We ran r²SCAN on Sc2InN (R-3m) and found that its interband ε2 at 3 eV is 14 and its interband ε2 at 5 eV is 7.7. We ran r²SCAN on Al7Ir4La3 (C2/m) and found that its interband ε2 at 0.5 eV is 69, its interband ε2 at 0.75 eV is 60, its interband ε2 at 1 eV is 45, its interband ε2 at 1.25 eV is 35, its interband ε2 at 1.5 eV is 29 and its interband ε2 at 2 eV is 22.